Simulation summary

AsSbSTe2, freestanding sheet, +3% biaxial strain in its plane; HSE06@PBE; calculated smallest direct gap 1.446 eV
HfSnO4 (Pmma); r2SCAN; volume 20 Å³ per atom